## α-quartz germanium(IV) oxide in P3121, no. 152, nearest-neighbor N_O–Hf_Ge pair
DFT-r2SCAN results
donor level (+1/0) above E_v: 1.29 eV
acceptor level (0/-1) above E_v: 2.72 eV

## LaAgOTe in P4/nmm, no. 129, La_Ag, at the allowed chemical potentials that minimize its formation energy
r²SCAN with HSE06 band edges results
formation energy in the -4 charge state with the Fermi level at the valence band maximum: 11.89 eV

## Lu2Cr2C3 in C2/m
DFT-r2SCAN results
atomic volume: 13 Å^3/atom

## 2H-gallium monophosphide (10-10) surface, terminated by GaP over GaP
DFT-r2SCAN results
surface LUMO depth below the bulk conduction band minimum: 0.13 eV
mean of the two principal surface stresses (tension positive): 0.4 N/m